* germanium (Fd-3m), in shear on (111) along [-1-12], other stresses relaxed: DFT-r2SCAN (remark: past the first instability in r2SCAN) minimum acoustic wave modulus ρv_min² (24.5% shear strain) -5.2 GPa
* a-InGaZnO₄, O atom (neighbours Ga at 1.91 Å (which has 3 O), Zn at 2.02 Å (4 O), Zn at 2.07 Å (4 O), Zn at 2.08 Å (4 O); 2.74 Å from the defect) at an O vacancy (charge 0; the missing O was bonded to 2 Ga and 1 Zn; nearest metals Ga at 1.4 Å, Ga at 1.5 Å, Zn at 2.8 Å, In at 2.9 Å and In at 3.4 Å), 1 eV broadening, energy scale calibrated to ZnO's measured peak: r2SCAN with a full core hole (remark: not checked against measurements; a learned potential made the glass; includes a lasting rearrangement of the glass) oxygen K-edge photoabsorption cross section at peak 1 of 3 1.01 Mb, X-ray absorption cross-section σ at the 2nd of 3 O K-edge peaks 1.15 Mb, O K-edge absorption cross section at the 3rd of 3 peaks 0.39 Mb
* gaseous GeHCl, name: chlorogermylene: PBE0-D3(BJ)//ωB97X-D3(BJ) vertical ionization energy 9.53 eV
* CF₃⁻ + SnH fragmentation channel in DEA to gaseous SnH(CF₃): PBE0-D3(BJ)//ωB97X-D3(BJ) (remark: not checked against measurements) thermodynamic threshold energy at 0 K 0.72 eV
* cyclo[CH₂CH₂CH₂CHCH] adsorbate on C54-structured TiSi₂(111) with Si termination: detailed balance with unit sticking on r2SCAN+rVV10//rev-vdW-DF2 (remark: the same calculation in rev-vdW-DF2 missed its lab check on binding energies) log10 of the rate constant for desorption in s⁻¹ at 200 °C 9.3, log10 of the rate constant for desorption in s⁻¹ at 300 °C 10.8, log10 of the rate constant for desorption in s⁻¹ at 400 °C 11.8
* amorphous Si3N4 with 4.3 NH2 and 4.3 NH per nm², reaction [C6H4N3]* + Hf(NMe2)4 → NMe2* + [C6H4N3]Hf(NMe2)3 (Hf(NMe2)4 = tetrakis(dimethylamido)hafnium) at a full inhibitor layer of benzotriazole (bound by benzotriazole + NH2* → C6H4N3* + NH3; 3.4 per nm²), 1.16 nm² cell, gas at 10 Pa: transition-state theory on HSE06-D3(BJ)//r2SCAN+rVV10 (remark: not checked against measurements; from a constrained structure, not a true saddle; its edge-sharing tetrahedra may be unusually reactive; one patch of a glass that a learned potential made; the final products' energy is unknown; the slab has a lower form; with estimated vibrations) lg(r_net / s⁻¹) per site, competing pathways excluded, T = 150 °C -40.6, lg(r_net / s⁻¹) per site, competing pathways excluded, T = 250 °C -34.1, lg(r_net / s⁻¹) per site, competing pathways excluded, T = 350 °C -29.7
* the reaction SiH3Cl* → SiH3* + Cl* on Ni/Si-terminated NiSi(111) precovered with 2.6 Si per nm², 1.16 nm² cell: RPBE//rev-vdW-DF2 (remark: the path may rise further; only an estimate, as no saddle converged) Ea of the reverse step, with the products adsorbed apart as the reference 1.56 eV, transition-state energy referenced to the vapour-phase reactant 0.95 eV
* amorphous phase of In-Ga-Zn-O with 2:2:1 cation stoichiometry, In atom (neighbours O at 2.09, 2.10 and 2.17 Å; H at 1.75 Å; nearest metal In at 3.42 Å; 1.75 Å from the defect) at interstitial H (charge -1; as H on metal; nearest metals In at 1.7 Å, In at 3.1 Å, In at 3.2 Å, Ga at 3.4 Å and Ga at 3.5 Å): r2SCAN ΔSCF (remark: not checked against measurements; a learned potential made the glass; usually not the lowest form at this charge; includes a lasting rearrangement of the glass; without the cell's charged background, about 0.2 eV higher per unit of positive charge) core-electron binding energy shift ΔCEBE of In 3d from the In mean in the defect-free film -0.05 eV
* gas-phase reaction cyclo[CH(CH3)CH2CH2CH2CH2] → cyclo[C(CH3)CH2CH2CH2CH2] + H: rev-vdW-DF2//PBE0-D3(BJ) (remark: not checked against measurements) ΔrH(298 K) 383.3 kJ mol⁻¹
* 3C-silicon carbide (F-43m), Cd(Si) center, charge -2, no free-carrier scattering: r2SCAN + T-matrix and Boltzmann transport (remark: this method missed its lab check on dopants that give free carriers; the defect's scattering is probably a little low; may not be converged in the phonon mesh) lattice heat conductivity for 1 × 10¹⁷ defects per cubic centimetre at room temperature 500 W m-1 K-1, 300 K lattice thermal conductivity at a defect density of 1E18 cm-3 472 W m-1 K-1, lattice thermal conductivity κl (300 K, 1e19 defects/cm³) 383 W m-1 K-1, lattice heat conductivity for 1 × 10²⁰ defects per cubic centimetre at room temperature 206 W m-1 K-1
* LaPdGa₆ (P4/mmm), r2SCAN structure: DFT-HSE06 ρ₀λ product along a (constant mean free path approximation) 14.6 ×10⁻¹⁶ Ω m², resistivity–mean free path product for transport along c, constant-λ approximation 35.1 ×10⁻¹⁶ Ω m², ρλ product (constant mean free path, from the direction-averaged conductivity) 18.2 ×10⁻¹⁶ Ω m²
* isolated neutral Br–Bi diatomic system, lowest electronic state found, relative to the separate atoms: scalar-relativistic LDA (remark: not checked against measurements) energy relative to the separated atoms at R = 0.35 Å 9914.3 eV, energy relative to the separated atoms at R = 0.4 Å 6852.3 eV, energy relative to the separated atoms at R = 0.45 Å 4827.4 eV, energy relative to the separated atoms at R = 0.5 Å 3444.6 eV, energy relative to the separated atoms at R = 0.6 Å 1870.1 eV, energy relative to the separated atoms at R = 0.7 Å 1095.3 eV
* gaseous ZnEt, name: ethylzinc: ωB97M-V without VV10//ωB97X-D3(BJ) (remark: not checked against measurements) average static electronic dipole polarizability 10.4 Å³
* forward reaction of the aqueous equilibrium Si(NH₂)₃(N(CH₃)₂) + H₂O ⇌ CH₃(NHCH₃) + Si(OH)(NH₂)₃, undissociated molecules at 1 mol/L in pure water, no explicit solvent: r2SCAN-D4/SMD//B3LYP-D4 (remark: checked against only a few measurements) free-energy change ΔG from reactants to products at 25 °C -71.7 kJ mol⁻¹
* Si-doped Σ9 (221)[1-10] symmetric tilt grain boundary of fcc Cu, one solute atom per 0.77 nm²: DFT-r2SCAN (remark: only its sign was checked against measurements) Δ(2γ_int) per solute atom in the Rice-Wang model, solute at its most stable site on either fracture surface (negative = embrittling) -0.20 eV, solute-induced change in work of separation, with the solute at its most stable site on either fracture surface -0.04 J/m²
* quartz (silica) (P3₂21), Auᵢ center: DFT-r2SCAN gold Bader net charge at a total defect charge of +2 0.99 e, gold Bader net charge at a total defect charge of +1 0.54 e, gold Bader net charge at a total defect charge of -1 -0.64 e
* TiN (100), bare, reaction Mo(cht)(CO)3 → Mo(cht)(CO)2* + CO* (Mo(cht)(CO)3 = tricarbonyl(cycloheptatriene)molybdenum) at a full inhibitor layer of butanethiol (bound by BuSH → C4H9S* + ½ H2; 5.6 per nm²), 1.78 nm² cell, gas at 10 Pa: transition-state theory on optB88-vdW//r2SCAN+rVV10 (remark: not checked against measurements; from a constrained structure, not a true saddle; its electronic state is in doubt; the reference layer relaxed to a lower form; with estimated vibrations) log10 k_fwd (k_fwd in s⁻¹, adsorbed reactant) at 250 °C -56.0
* isolated neutral Cs–W diatomic system, lowest electronic state found, spin-unrestricted: scalar-relativistic ωB97M-V (remark: unlike r2SCAN's) Nα − Nβ at R = 1.2 Å 1
* gas-phase dissociative ionization e⁻ + Si(nPr)(OMe)2 → Si(OMe)2 + nPr⁺ (rearranged) + 2 e⁻: PBE0-D3(BJ)//ωB97X-D3(BJ) (remark: not checked against measurements) thermodynamic threshold energy at 0 K 8.85 eV
* B segregated to the Σ3 (112)[1-10] coherent twin STGB in body-centred cubic Mo, interstitial, 2.74 solute atoms per nm²: DFT-r2SCAN d_min(B-Mo) 2.09 angstrom, Q_Bader of solute B -1.14 e, segregation-induced normal expansion of the grain boundary, relative to the undecorated boundary 0.17 angstrom
* the gas-phase reaction TiF4(C2H4) → TiF4 + C2H4: PBE0-D3(BJ) (remark: not checked against measurements; a ligand is only loosely held) DH_298 (bond dissociation enthalpy) 13.1 kJ mol⁻¹, entropy of reaction at 298 K and 1 bar 109 J/(mol K)
* Cl-terminated Si₀.₅Ge₀.₅(100)-(2×1) with one Cl per dimer atom, etch step (*Ge)(*Si)(*SiCl)GeCl + HCl(g) → (*Ge)(*Si)GeCl2 + *SiHCl (HCl breaking the Ge-Si dimer bond), at the Ge that starts bonded to Cl at 2.16, Si at 2.41, Si at 2.47 and Ge at 2.44 Å, whose 2.47 Å bond breaks, 1.22 nm² cell: transition-state theory on HSE06-D3(BJ)//r2SCAN+rVV10 with a ωB97M-V cluster correction (remark: r2SCAN+rVV10 missed its lab check on barriers; a lower path may exist; one random arrangement of the alloy) log10 of the reaction rate per free site in s⁻¹ from the gas phase at 1 Torr and 25 °C -30.0, log10 of the reaction rate per free site in s⁻¹ from the gas phase at 1 Torr and 250 °C -15.8, log10 of the reaction rate per free site in s⁻¹ from the gas phase at 1 Torr and 600 °C -8.1, log10 k (k in s⁻¹, reaction from the adsorbed state, 25 °C) -23.3
* the gas-phase dissociation ZrMe → Zr + CH3: B2GP-PLYP-D3(BJ)//ωB97X-D3(BJ) (remark: not checked against measurements; a ground state's spin is unsure; spin-contaminated; an atom's spin-orbit lowering may be too small) BDE at 0 K 2.50 eV
* free-standing (101) slab of polar orthorhombic (Pca21) HfO₂ with 12 cation layers, polar axis c, bare: r2SCAN on r2SCAN+rVV10 geometries (remark: not checked against measurements) total energy of the corresponding bulk phase relative to the bulk m-phase (P21/c) 61.7 meV per cation